Computed values

amorphous In-Zn oxide (In:Zn = 2:1), O atom (bonded to 3 In and 1 Zn at 2.05 to 2.26 Å), defect-free, quenched sample 7 / HSE06 on r2SCAN geometries (remark: such values missed their lab check; a learned potential made the glass) / C_Q(¹⁷O): 3.71 MHz
amorphous In-Ga-Zn oxide (In:Ga:Zn = 2:1:3), O atom (bonded to 1 Ga and 2 Zn at 1.79 to 1.96 Å), defect-free, quenched sample 7 / r2SCAN (remark: such values missed their lab check; a learned potential made the glass) / C_Q(¹⁷O): 4.68 MHz / ηQ: 0.61
indium zinc oxide (amorphous, 1 In per 2 Zn), O atom (bonded to 4 Zn at 1.95 to 2.10 Å), defect-free, quenched sample 6 / HSE06 on r2SCAN geometries (remark: such values missed their lab check; a learned potential made the glass) / C_Q(¹⁷O): 2.03 MHz
amorphous In-Ga oxide (In:Ga = 3:1), O atom (bonded to 3 In and 1 Ga; 2.67 Å from the defect) at an O vacancy with one H 3.6 Å away (charge -1; as H on metal; the missing O was bonded to 3 In and 1 Ga; the metals nearest to the vacant site are Ga at 1.3 Å, In at 1.7 Å, In at 2.6 Å, In at 2.6 Å and In at 3.7 Å) / LAK on r2SCAN geometries (remark: such values missed their lab check; a learned potential made the glass; metals trap two of the electrons, and in HSE06 such forms are almost never as stable as charge +1) / C_Q(¹⁷O): 3.10 MHz
amorphous In-Zn oxide (In:Zn = 5:1), O atom (bonded to 4 In; 3.92 Å from the defect) at an O vacancy holding two H (charge +2; as one H on metal and a hydroxyl; the missing O was bonded to 3 In; nearest metals In at 2.0 Å, In at 2.3 Å, In at 2.7 Å, Zn at 2.8 Å and In at 3.5 Å) / r2SCAN (remark: such values missed their lab check; a learned potential made the glass) / C_Q(¹⁷O): 1.48 MHz / ηQ: 0.72
amorphous 1:4:1 indium-gallium-zinc oxide, O atom (bonded to 2 In, 1 Ga and 1 Zn at 1.85 to 2.34 Å), defect-free, quenched sample 5 / HSE06 on r2SCAN geometries (remark: such values missed their lab check; a learned potential made the glass) / C_Q(¹⁷O): 3.80 MHz
amorphous InGaZnO4 of low density (5.24 g/cm³), O atom (bonded to 2 Ga and 1 Zn; 3.45 Å from the defect) at interstitial H (charge +1; as a hydroxyl; nearest metals Zn at 2.5 Å, In at 2.7 Å, Zn at 3.0 Å, Zn at 3.1 Å and Ga at 3.4 Å) / LAK on r2SCAN geometries (remark: such values missed their lab check; a learned potential made the glass; includes a lasting rearrangement of the glass; the sign means little, as η is near 1) / C_Q(¹⁷O): -4.62 MHz
indium gallium oxide (amorphous, 1 In per 2 Ga), O atom (bonded to 2 In and 1 Ga; to 3 In and 1 Ga without the defect; 2.55 Å from the defect) at an O vacancy (charge +2; the missing O was bonded to 3 In and 1 Ga; nearest metals In at 2.3 Å, In at 2.3 Å, Ga at 2.5 Å, In at 2.9 Å and Ga at 3.6 Å) / LAK on r2SCAN geometries (remark: such values missed their lab check; a learned potential made the glass; includes a lasting rearrangement of the glass) / C_Q(¹⁷O): 5.64 MHz
gallium zinc oxide (amorphous, 5 Ga per 1 Zn), O atom (bonded to 2 Ga and 2 Zn at 1.89 to 2.11 Å), defect-free, quenched sample 8 / HSE06 on r2SCAN geometries (remark: such values missed their lab check; a learned potential made the glass) / C_Q(¹⁷O): 3.59 MHz
amorphous 1:3:2 indium-gallium-zinc oxide, O atom (bonded to 2 Ga and 2 Zn; 3.80 Å from the defect) at an O vacancy with one H 2.5 Å away (charge -1; as H on metal; the missing O was bonded to 2 In, 1 Ga and 1 Zn; the metals nearest to the vacant site are In at 1.8 Å, In at 1.9 Å, Ga at 2.3 Å, Zn at 2.5 Å and Zn at 3.7 Å) / HSE06 on r2SCAN geometries (remark: such values missed their lab check; a learned potential made the glass; metals trap two of the electrons, and in HSE06 such forms are almost never as stable as charge +1; the sign means little, as η is near 1) / C_Q(¹⁷O): -3.00 MHz
amorphous In-Ga-Zn oxide (In:Ga:Zn = 2:1:2), O atom (bonded to 1 In, 1 Ga and 2 Zn; 2.93 Å from the defect) at an O vacancy holding one H (charge -1; as H on metal; the missing O was bonded to 1 Ga and 3 Zn; nearest metals Zn at 1.7 Å, Ga at 2.1 Å, Zn at 2.5 Å, Zn at 2.8 Å and In at 2.8 Å) / LAK on r2SCAN geometries (remark: such values missed their lab check; a learned potential made the glass; it may ionize in a larger cell; metals trap two of the electrons, and in HSE06 such forms are almost never as stable as charge +1; the sign means little, as η is near 1) / C_Q(¹⁷O): 2.33 MHz
amorphous In-Ga-Zn oxide (In:Ga:Zn = 3:2:1), O atom (bonded to 2 In, 1 Ga and 1 Zn; 2.73 Å from the defect) at interstitial H (charge -1; as H on metal; nearest metals Zn at 1.8 Å, In at 1.9 Å, Ga at 2.6 Å, Ga at 3.0 Å and In at 3.0 Å) / LAK on r2SCAN geometries (remark: such values missed their lab check; a learned potential made the glass; usually not the lowest form at this charge) / C_Q(¹⁷O): 2.62 MHz
amorphous 2:3:1 indium-gallium-zinc oxide, O atom (bonded to 1 In and 2 Ga; 3.90 Å from the defect) at interstitial H (charge -1; as a hydroxyl; nearest metals Zn at 2.3 Å, Ga at 2.5 Å, In at 2.7 Å, In at 3.0 Å and Ga at 3.1 Å) / HSE06 on r2SCAN geometries (remark: such values missed their lab check; a learned potential made the glass; it may ionize in a larger cell; metals trap two of the electrons, and in HSE06 such forms are almost never as stable as charge +1; includes a lasting rearrangement of the glass) / C_Q(¹⁷O): 2.95 MHz
indium zinc oxide (amorphous, 1 In per 5 Zn), O atom (bonded to 4 Zn at 1.92 to 2.16 Å), defect-free, quenched sample 3 / r2SCAN (remark: such values missed their lab check; a learned potential made the glass) / C_Q(¹⁷O): 2.78 MHz / ηQ: 0.29
indium gallium oxide (amorphous, 1 In per 5 Ga), O atom (bonded to 1 In and 2 Ga; 1.81 Å from the defect) at an O vacancy holding two H (charge +2; as one H on metal and a hydroxyl; the missing O was bonded to 1 In and 2 Ga; nearest metals Ga at 1.8 Å, Ga at 1.9 Å, In at 2.3 Å, Ga at 3.1 Å and Ga at 3.3 Å) / r2SCAN (remark: such values missed their lab check; a learned potential made the glass) / C_Q(¹⁷O): -4.75 MHz / ηQ: 0.48
amorphous 3:1:1 indium-gallium-zinc oxide, O atom (bonded to 4 In; 2.93 Å from the defect) at an O vacancy holding one H (charge +1; as H on metal; the missing O was bonded to 2 In, 1 Ga and 1 Zn; nearest metals Ga at 1.8 Å, Zn at 2.3 Å, In at 2.6 Å, In at 2.9 Å and In at 3.1 Å) / r2SCAN (remark: such values missed their lab check; a learned potential made the glass) / C_Q(¹⁷O): 1.89 MHz / ηQ: 0.27
gallium zinc oxide (amorphous, 1 Ga per 1 Zn), O atom (bonded to 2 Ga and 1 Zn; 1.61 Å from the defect) at interstitial H (charge +1; as a hydroxyl; nearest metals Ga at 2.3 Å, Zn at 2.4 Å, Zn at 2.5 Å, Ga at 2.7 Å and Ga at 2.8 Å) / HSE06 on r2SCAN geometries (remark: such values missed their lab check; a learned potential made the glass) / C_Q(¹⁷O): 3.06 MHz
gallium zinc oxide (amorphous, 1 Ga per 2 Zn), O atom (bonded to 1 Ga and 2 Zn; to 1 Ga and 3 Zn without the defect; 3.29 Å from the defect) at an O vacancy holding one H (charge +1; as H on metal; the missing O was bonded to 3 Ga; nearest metals Ga at 1.8 Å, Ga at 1.9 Å, Ga at 2.5 Å, Zn at 3.4 Å and Zn at 3.6 Å) / HSE06 on r2SCAN geometries (remark: such values missed their lab check; a learned potential made the glass; includes a lasting rearrangement of the glass) / C_Q(¹⁷O): 5.77 MHz
amorphous Ga-Zn oxide (Ga:Zn = 2:1), O atom (bonded to 3 Ga at 1.81 to 1.88 Å), defect-free, quenched sample 4 / r2SCAN (remark: such values missed their lab check; a learned potential made the glass) / C_Q(¹⁷O): 5.05 MHz / ηQ: 0.32
indium gallium oxide (amorphous, 2 In per 1 Ga), O atom (bonded to 1 In and 2 Ga; 3.67 Å from the defect) at an O vacancy (charge 0; the missing O was bonded to 1 In and 2 Ga; nearest metals In at 1.5 Å, Ga at 1.9 Å, In at 3.2 Å, Ga at 3.2 Å and Ga at 3.4 Å) / LAK on r2SCAN geometries (remark: such values missed their lab check; a learned potential made the glass; includes a lasting rearrangement of the glass) / C_Q(¹⁷O): 4.72 MHz
amorphous 10:1:1 indium-gallium-zinc oxide, O atom (bonded to 3 In and 1 Zn; 2.94 Å from the defect) at an O vacancy with one H 2.1 Å away (charge -1; as H on metal; the missing O was bonded to 3 In and 1 Zn; the metals nearest to the vacant site are In at 1.6 Å, In at 1.8 Å, Zn at 2.4 Å, In at 2.8 Å and In at 3.5 Å) / r2SCAN (remark: such values missed their lab check; a learned potential made the glass; it may ionize in a larger cell; metals trap two of the electrons, and in HSE06 such forms are almost never as stable as charge +1) / C_Q(¹⁷O): -3.71 MHz / ηQ: 0.75
amorphous 5:1:3 indium-gallium-zinc oxide, O atom (bonded to 2 In and 2 Zn; 3.21 Å from the defect) at interstitial H (charge -1; as a hydroxyl; nearest metals Zn at 2.3 Å, Zn at 2.4 Å, In at 2.5 Å, Zn at 2.7 Å and Ga at 2.8 Å) / r2SCAN (remark: such values missed their lab check; a learned potential made the glass; the structure isn't a minimum in HSE06; it may ionize in a larger cell; metals trap two of the electrons, and in HSE06 such forms are almost never as stable as charge +1; includes a lasting rearrangement of the glass) / C_Q(¹⁷O): -1.05 MHz / ηQ: 0.71
non-crystalline Ga2O3, O atom (bonded to 3 Ga; 2.90 Å from the defect) at an O vacancy (charge 0; the missing O was bonded to 3 Ga; nearest metals Ga at 1.4 Å, Ga at 1.7 Å, Ga at 2.3 Å, Ga at 3.3 Å and Ga at 3.4 Å) / r2SCAN (remark: such values missed their lab check; a learned potential made the glass; includes a lasting rearrangement of the glass) / C_Q(¹⁷O): 5.97 MHz / ηQ: 0.31
indium gallium oxide (amorphous, 1 In per 1 Ga), O atom (bonded to 1 In and 2 Ga; 2.58 Å from the defect) at interstitial H (charge -1; as H on metal; nearest metals In at 1.8 Å, In at 2.1 Å, Ga at 2.7 Å, In at 3.2 Å and Ga at 3.4 Å) / r2SCAN (remark: such values missed their lab check; a learned potential made the glass; usually not the lowest form at this charge; includes a lasting rearrangement of the glass) / C_Q(¹⁷O): 3.56 MHz / ηQ: 0.83